DFT results

We ran r2SCAN+rVV10 on Ga$_{2}$AsP(100) [P$\bar{4}$m2] [zincblende (110)]/AgAuF$_{4}$(110) [I4/mcm] and found that its separation work is 0.87 J/m^2, its shortest film–substrate distance is 2.04 angstrom and its interfacial dipole energy is 0.23 eV. When CuBr(110) [F$\bar{4}$3m]/SiGe(110) [F$\bar{4}$3m], lattice match 2 is calculated with r2SCAN+rVV10, the separation work is 1.10 J/m^2, the shortest cross-interface distance d$_{min}$ is 2.27 angstrom and the dipole at the interface is 0.22 eV.